Calculated properties

the reaction RuCp2* + O* → Ru(Cp)* + cyclo[CH(O)CHCHCHCH]* on Ru(0001) by harmonic transition-state theory on r²SCAN+rVV10//rev-vdW-DF2 (remark: the same calculation in rev-vdW-DF2 missed its lab check on barriers; the path may rise further; only an estimate, as no saddle converged) → log10 of the forward rate constant in s⁻¹ (200 °C, per site at unit coverages) -1.5, log10 of the forward rate constant in s⁻¹ (300 °C, per site at unit coverages) 0.9, log10 of the forward rate constant in s⁻¹ (400 °C, per site at unit coverages) 2.6, log10 of the backward rate constant in s⁻¹ (300 °C, per site at unit coverages) -5.9
the reaction CH2CHOH* → CH2COH* + H* on Ir(111) by harmonic transition-state theory on RPBE//rev-vdW-DF2 → log10 of the forward rate constant in s⁻¹ (200 °C) 10.9, log10 of the forward rate constant in s⁻¹ (300 °C) 11.3, log10 of the forward rate constant in s⁻¹ (400 °C) 11.6, log10 of the backward rate constant in s⁻¹ (300 °C, per site at unit coverages) 5.1, log10 of the reaction probability per collision from the gas (300 °C) -3.6
the reaction MoO2Br2* + B* → MoO2Br* + BBr* on Mo(110) precovered with 23.2 B per nm², 1.12 nm² cell by harmonic transition-state theory on RPBE//rev-vdW-DF2 (remark: only an estimate, as no saddle converged; may be too fast, as any rise to the separated fragments isn't counted) → log10 of the forward rate constant in s⁻¹ (200 °C, per site at unit coverages) 4.4, log10 of the forward rate constant in s⁻¹ (300 °C, per site at unit coverages) 5.6, log10 of the forward rate constant in s⁻¹ (400 °C, per site at unit coverages) 6.5
loss of one H atom from adsorbed CHOH to the Al/Sc-terminated Al3Sc(111) surface, leaving HCO* and H* by harmonic transition-state theory on rev-vdW-DF2 (remark: this method missed its lab check on barriers) → log10 of the forward rate constant in s⁻¹ (200 °C) 7.6, log10 of the forward rate constant in s⁻¹ (300 °C) 8.6, log10 of the forward rate constant in s⁻¹ (400 °C) 9.2, log10 of the backward rate constant in s⁻¹ (300 °C, per site at unit coverages) 2.1
surface decomposition of CH3CCH* to CH3CC* + H* on the Al termination of Al3Ta(110) by harmonic transition-state theory on RPBE//rev-vdW-DF2 → log10 of the forward rate constant in s⁻¹ (200 °C) 1.2, log10 of the forward rate constant in s⁻¹ (300 °C) 3.4, log10 of the forward rate constant in s⁻¹ (400 °C) 4.9, log10 of the backward rate constant in s⁻¹ (300 °C, per site at unit coverages) 7.2, log10 of the reaction probability per collision from the gas (300 °C) -6.2
elementary step SiO* → O* + Si* on the Si-terminated NbSi2(10-12) slab by harmonic transition-state theory on rev-vdW-DF2 (remark: this method missed its lab check on barriers; the surface itself rearranges) → log10 of the forward rate constant in s⁻¹ (200 °C) 9.1, log10 of the forward rate constant in s⁻¹ (300 °C) 9.8, log10 of the forward rate constant in s⁻¹ (400 °C) 10.2, log10 of the backward rate constant in s⁻¹ (300 °C, per site at unit coverages) 7.1, log10 of the reaction probability per collision from the gas (300 °C) 0.0
elementary step CHCHCHCHC* + * → CCHCHCHC* + H* on θ-CuAl2(001) with Al termination by harmonic transition-state theory on r²SCAN+rVV10//rev-vdW-DF2 (remark: the same calculation in rev-vdW-DF2 missed its lab check on barriers) → log10 of the forward rate constant in s⁻¹ (200 °C) 4.3, log10 of the forward rate constant in s⁻¹ (300 °C) 6.0, log10 of the forward rate constant in s⁻¹ (400 °C) 7.1, log10 of the backward rate constant in s⁻¹ (300 °C, per site at unit coverages) 6.4
TaN(10-11) surface reaction Ta(NH3)F5* → Ta(NH2)F5* + H* (ε phase, N-terminated slab) by harmonic transition-state theory on RPBE//rev-vdW-DF2 (remark: the barrier may be far too high, as the path may not begin at the reactant's lowest pose) → log10 of the forward rate constant in s⁻¹ (200 °C) -5.0, log10 of the forward rate constant in s⁻¹ (300 °C) -1.8, log10 of the forward rate constant in s⁻¹ (400 °C) 0.4
surface decomposition of CHNH* to CNH* + H* on the Si termination of TaSi2(10-12) by harmonic transition-state theory on RPBE//rev-vdW-DF2 (remark: the surface itself rearranges) → log10 of the forward rate constant in s⁻¹ (200 °C) 2.7, log10 of the forward rate constant in s⁻¹ (300 °C) 4.7, log10 of the forward rate constant in s⁻¹ (400 °C) 6.1, log10 of the backward rate constant in s⁻¹ (300 °C, per site at unit coverages) 4.9
elementary step SiH2Cl2* + * → SiHCl2* + H* on Cu(111) by harmonic transition-state theory on r²SCAN+rVV10//rev-vdW-DF2 (remark: the same calculation in rev-vdW-DF2 missed its lab check on barriers) → log10 of the forward rate constant in s⁻¹ (200 °C) 13.0, log10 of the forward rate constant in s⁻¹ (300 °C) 13.1, log10 of the forward rate constant in s⁻¹ (400 °C) 13.1, log10 of the backward rate constant in s⁻¹ (300 °C, per site at unit coverages) 9.2, log10 of the reaction probability per collision from the gas (300 °C) 0.0
loss of one Cl atom from adsorbed SiCl2F to the Co/Si-terminated CoSi(100) surface, leaving SiClF* and Cl* by harmonic transition-state theory on optB88-vdW//rev-vdW-DF2 (remark: the same calculation in rev-vdW-DF2 missed its lab check on barriers) → log10 of the forward rate constant in s⁻¹ (200 °C) 9.9, log10 of the forward rate constant in s⁻¹ (300 °C) 10.6, log10 of the forward rate constant in s⁻¹ (400 °C) 11.0, log10 of the backward rate constant in s⁻¹ (300 °C, per site at unit coverages) 13.1
the reaction RuHF4* + H* → RuF4* + H2* on Al-terminated RuAl(100) by harmonic transition-state theory on RPBE//rev-vdW-DF2 → log10 of the forward rate constant in s⁻¹ (200 °C, per site at unit coverages) -8.3, log10 of the forward rate constant in s⁻¹ (300 °C, per site at unit coverages) -4.6, log10 of the forward rate constant in s⁻¹ (400 °C, per site at unit coverages) -2.0, log10 of the backward rate constant in s⁻¹ (300 °C, per site at unit coverages) -7.2
the reaction NH3* → NH2* + H* on Si-terminated tetragonal MoSi2(112) by harmonic transition-state theory on rev-vdW-DF2 (remark: this method missed its lab check on barriers) → log10 of the forward rate constant in s⁻¹ (200 °C) 5.0, log10 of the forward rate constant in s⁻¹ (300 °C) 6.3, log10 of the forward rate constant in s⁻¹ (400 °C) 7.2, log10 of the backward rate constant in s⁻¹ (300 °C, per site at unit coverages) -0.1, log10 of the reaction probability per collision from the gas (300 °C) -1.7
reaction AlCl3* → AlCl2* + Cl* on Al/Ni-terminated NiAl(110) precovered with 7.5 Cl per nm², 0.94 nm² of surface per periodic cell by harmonic transition-state theory on r²SCAN+rVV10//rev-vdW-DF2 (remark: the same calculation in rev-vdW-DF2 missed its lab check on clean surfaces' barriers; the layer rearranges into a higher form than its reference, and a lower one may exist; an adsorbed state may be short-lived; the barrier may be too high, as the path starts above the reactants' lowest state; the saddle has no imaginary mode on a rigid slab; may be too fast, as any rise to the separated fragments isn't counted) → log10 of the forward rate constant in s⁻¹ (200 °C) 3.5, log10 of the forward rate constant in s⁻¹ (300 °C) 5.0, log10 of the forward rate constant in s⁻¹ (400 °C) 6.1
the reaction CH2COH* → CHCOH* + H* on Ni(111) by harmonic transition-state theory on optB88-vdW//rev-vdW-DF2 (remark: the same calculation in rev-vdW-DF2 missed its lab check on barriers; the saddle is mainly another motion than the bond's breaking) → log10 of the forward rate constant in s⁻¹ (200 °C) 10.2, log10 of the forward rate constant in s⁻¹ (300 °C) 10.6, log10 of the forward rate constant in s⁻¹ (400 °C) 11.0, log10 of the backward rate constant in s⁻¹ (300 °C, per site at unit coverages) 5.0
reaction Ti(CH3NCH2)(N(CH3)2)* → Ti(N(CH3)2)* + CH3NCH2* on Al-terminated Al3Ti(110) by harmonic transition-state theory on RPBE//rev-vdW-DF2 (remark: the program warned about an electronic state) → log10 of the forward rate constant in s⁻¹ (200 °C) -4.2, log10 of the forward rate constant in s⁻¹ (300 °C) -1.3, log10 of the forward rate constant in s⁻¹ (400 °C) 0.8, log10 of the backward rate constant in s⁻¹ (300 °C, per site at unit coverages) 11.3
the reaction Ir(C2H4)* → Ir* + C2H4* on Al/Ir-terminated IrAl(110) by harmonic transition-state theory on optB88-vdW//rev-vdW-DF2 (remark: the same calculation in rev-vdW-DF2 missed its lab check on barriers; no saddle was found on the path) → log10 of the forward rate constant in s⁻¹ (200 °C) 1.0, log10 of the forward rate constant in s⁻¹ (300 °C) 3.2, log10 of the forward rate constant in s⁻¹ (400 °C) 4.7, log10 of the backward rate constant in s⁻¹ (300 °C, per site at unit coverages) 7.4
reaction Al(C2H5)2(Cp)* → Al(C2H5)2* + (Cp)* on Al/Co-terminated CoAl(110) by harmonic transition-state theory on optB88-vdW//rev-vdW-DF2 (remark: the same calculation in rev-vdW-DF2 missed its lab check on barriers; the program warned about an electronic state; no saddle was found on the path) → log10 of the forward rate constant in s⁻¹ (200 °C) 10.6, log10 of the forward rate constant in s⁻¹ (300 °C) 11.4, log10 of the forward rate constant in s⁻¹ (400 °C) 12.0, log10 of the backward rate constant in s⁻¹ (300 °C, per site at unit coverages) 12.3, log10 of the reaction probability per collision from the gas (300 °C) 0.0
reaction HCl* → Cl* + H* on Si-terminated CoSi2(111) precovered with 5.4 SiCl per nm², 1.12 nm² of surface per periodic cell by harmonic transition-state theory on optB88-vdW//rev-vdW-DF2 (remark: the same calculation in rev-vdW-DF2 missed its lab check on clean surfaces' barriers) → log10 of the forward rate constant in s⁻¹ (200 °C) 9.9, log10 of the forward rate constant in s⁻¹ (300 °C) 10.3, log10 of the forward rate constant in s⁻¹ (400 °C) 10.6, log10 of the backward rate constant in s⁻¹ (300 °C, per site at unit coverages) 7.0, log10 of the reaction probability per collision from the gas (300 °C, if the layer doesn't block it) -1.0
reaction Ni(acac)* → Ni(CH3C(O)CHC(CH2)O)* + H* on Ni/Si-terminated NiSi(010) (axes b < a < c), acac: acetylacetonate by harmonic transition-state theory on optB88-vdW//rev-vdW-DF2 (remark: the same calculation in rev-vdW-DF2 missed its lab check on barriers) → log10 of the forward rate constant in s⁻¹ (200 °C) 5.8, log10 of the forward rate constant in s⁻¹ (300 °C) 7.2, log10 of the forward rate constant in s⁻¹ (400 °C) 8.2, log10 of the backward rate constant in s⁻¹ (300 °C, per site at unit coverages) 2.2
reaction IrI2(a) → IrI(a) + I(a) on IrSi(011), Si termination, b < a < c axis convention by harmonic transition-state theory on RPBE//rev-vdW-DF2 → log10 of the forward rate constant in s⁻¹ (200 °C) 10.1, log10 of the forward rate constant in s⁻¹ (300 °C) 10.5, log10 of the forward rate constant in s⁻¹ (400 °C) 10.7, log10 of the backward rate constant in s⁻¹ (300 °C, per site at unit coverages) 9.5
*CH3NH2 → *CH2NH2 + *H on C54-TiSi2(111) (Si-terminated) by harmonic transition-state theory on r²SCAN+rVV10//rev-vdW-DF2 (remark: the same calculation in rev-vdW-DF2 missed its lab check on barriers; the barrier may be too low, as DFT didn't follow the whole path) → log10 of the forward rate constant in s⁻¹ (200 °C) -1.5, log10 of the forward rate constant in s⁻¹ (300 °C) 0.9, log10 of the forward rate constant in s⁻¹ (400 °C) 2.5, log10 of the backward rate constant in s⁻¹ (300 °C, per site at unit coverages) 2.3, log10 of the reaction probability per collision from the gas (300 °C) -8.6
reaction Pt(acac)* + H* → Pt* + Hacac* on Pt(111), Hacac: acetylacetone (enol), acac: acetylacetonate by harmonic transition-state theory on rev-vdW-DF2 (remark: this method missed its lab check on barriers; the saddle is only one stage's, and another may be higher; DFT didn't follow the whole path) → log10 of the forward rate constant in s⁻¹ (200 °C, per site at unit coverages) 4.8, log10 of the forward rate constant in s⁻¹ (300 °C, per site at unit coverages) 5.9, log10 of the forward rate constant in s⁻¹ (400 °C, per site at unit coverages) 6.7, log10 of the backward rate constant in s⁻¹ (300 °C, per site at unit coverages) 11.0
reaction of adsorbed SiH4 with adsorbed Cl to form adsorbed SiH3 and HCl on the Si-terminated (210) surface of TiSi (lattice constants b < c < a) by harmonic transition-state theory on optB88-vdW//rev-vdW-DF2 (remark: the same calculation in rev-vdW-DF2 missed its lab check on barriers; only an estimate, as no saddle converged) → log10 of the forward rate constant in s⁻¹ (200 °C, per site at unit coverages) -0.3, log10 of the forward rate constant in s⁻¹ (300 °C, per site at unit coverages) 2.3, log10 of the forward rate constant in s⁻¹ (400 °C, per site at unit coverages) 4.2, log10 of the backward rate constant in s⁻¹ (300 °C, per site at unit coverages) 12.4